First-principles data

| crystal | case | theory | remark | result |
|---|---|---|---|---|
| *CH3CO → *CH3C + *O on RuAl(100) (Al-terminated) | - | rev-vdW-DF2 | this method missed its lab check | energy barrier for the surface reaction from the adsorbed initial state 0.67 eV |
| P21/c ZrO2 co-doped with 3.12% Sc on the cation sublattice and 1.56% Cl on the anion sublattice | zero stress, one Zr31ScO63Cl special quasirandom structure (SQS) | r2SCAN+rVV10 | not checked against measurements | average ion-clamped dielectric constant ε_∞ 4.93 |